Al4Ni2TaTi in Pmm2, #25, -1% uniaxial strain along [001] by PET-OMat-S (machine-learned potential) -> volume 14.6 Å³/atom
LiNaRb2Br4 in P4mm, #99 by WC -> volume 33.6 Å³/atom
AgYSSe in Cmm2, #35 by PET-MAD-S 1.6 (machine-learned potential) -> volume 23.2 Å³/atom
ordered AlSb0.5As0.5 in P4/mmm, #123 by DFT (PBEsol) -> volume 20.7 Å³/atom